formula	space group	functional	result
La2Pd6Si	P-3m1	DFT (r2SCAN)	field gradient Vzz (La) -3.90 ×10²¹ V/m²; field gradient's asymmetry (La) 0.00; quadrupole coupling size (La) 19.4 MHz; highest NQR line (La) 4.16 MHz; field gradient Vzz (Pd) -11.0 ×10²¹ V/m²; field gradient's asymmetry (Pd) 0.74
ZrNbSi	Pnma	DFT (r2SCAN)	mean Bader basin volume (Zr) 15.2 Å³; mean Bader basin volume (Nb) 17.7 Å³; mean Bader basin volume (Si) 21.3 Å³
SrMnHfN3	P21/m	DFT (r2SCAN)	mean Bader charge (Sr) 1.49 e; mean Bader charge (Mn) 1.26 e; mean Bader charge (Hf) 2.36 e; mean Bader charge (N) -1.70 e
CaZn7O8	P3m1	hybrid DFT (HSE06)	computed band gap 2.8 eV
RbCrAs2O7	P-1	r2SCAN+U	electrons per atom (filled shells, Rb 4p) 6.0; band centre from the valence band top (filled shells, Rb 4p) -9.01 eV; electrons per atom (filled shells, Cr 3d) 4.0; band centre from the valence band top (filled shells, Cr 3d) -1.90 eV; electrons per atom (filled shells, As 4s) 0.5; band centre from the valence band top (filled shells, As 4s) -9.31 eV
Sc3Ag4Ge4	Immm	DFT (r2SCAN)	interband ε2 (0.5 eV) 33; interband ε2 (0.75 eV) 21; interband ε2 (1 eV) 20; interband ε2 (1.25 eV) 18; interband ε2 (1.5 eV) 20; interband ε2 (2 eV) 24
Ca3P6O6N8	P-3	DFT (r2SCAN)	electron mass (in the ab plane) 1.1 m_e; electron mass (along c) 0.92 m_e
LaAgCdAs2	P3m1	r2SCAN shifted to the HSE06 gap	refractive index at long wavelengths 3.76; electronic permittivity 14.1; refractive index at 589 nm 5.28; birefringence at long wavelengths 0.074; birefringence at 589 nm 0.389; onset of direct absorption at 1 per μm 1.15 eV
AgInGeS4	I-4	DFT (r2SCAN)	mean Bader charge (Ag) 0.42 e; mean Bader charge (In) 1.34 e; mean Bader charge (Ge) 1.42 e; mean Bader charge (S) -0.79 e
Ba2PdGa	R3m	r2SCAN+rVV10	electrons per atom (filled shells, Ba 5p) 6.0; band centre from the Fermi level (filled shells, Ba 5p) -14.18 eV; electrons per atom (filled shells, Pd 4d) 9.5; band centre from the Fermi level (filled shells, Pd 4d) -3.06 eV; electrons per atom (filled shells, Ga 4s) 1.6; band centre from the Fermi level (filled shells, Ga 4s) -6.00 eV
BiCuF5	C2/c	r2SCAN shifted to the HSE06 gap	onset of direct absorption at 1 per μm 4.58 eV; computed onset above band gap 0.07 eV; onset of direct absorption at 10 per μm 5.21 eV; direct absorption at 589 nm 0.00 per μm; efficiency of an ideal solar cell 0.5 μm thick by direct absorption 0.0 %
Co2Ni5Pt4	C2/m	DFT (r2SCAN)	states at Fermi level with spin-orbit coupling 0.92 per eV per atom; cohesive energy with spin-orbit coupling 4.80 eV/atom
Ra2LaPaO6	C2/m	r2SCAN shifted to the HSE06 gap with spin–orbit coupling	onset of direct absorption at 1 per μm 5.68 eV; computed onset above band gap 0.87 eV; onset of direct absorption at 10 per μm 6.40 eV; direct absorption at 589 nm 0.00 per μm; efficiency of an ideal solar cell 0.5 μm thick by direct absorption 0.0 %
BaCaAg4In2	R-3m	DFT (r2SCAN)	nearest neighbours (Ag–In) 2.83 Å; nearest neighbours (Ca–Ag) 2.97 Å; nearest neighbours (Ba–Ag) 3.45 Å
La2Ir5P2	P4/mmm	DFT (r2SCAN)	interband ε2 (0.5 eV) 12; interband ε2 (0.75 eV) 30; interband ε2 (1 eV) 60; interband ε2 (1.25 eV) 43; interband ε2 (1.5 eV) 31; interband ε2 (2 eV) 24
LuTa3O9	P21/m	DFT (r2SCAN)	shear modulus 92.3 GPa; Young's modulus 231 GPa; Poisson ratio 0.25; density 9.07 g/cm³; hydrostatic bulk modulus 154 GPa; universal anisotropy index 0.99